Simulation summary

formula & space group & system & method & remark & isotropic ⁶⁹Ga hyperfine coupling a [MHz] & axial ⁶⁹Ga hyperfine coupling b (A∥ = a + 2b) [MHz] \\
\hline
wurtzite GaN & No. 186 & beryllium-zinc pair ($\mathrm{Be_{Ga}}$–$\mathrm{Zn_{Ga}}$), charge -1, spin 1/2, about C1 symmetry, nucleus: Ga with 4 N at 1.95 to 1.97 Å, 4.59 Å from the atom with the most spin & DD-PBE0 on HSE06 geometries & the isotropic part lacks core polarization & 3.11 & 4.74 \\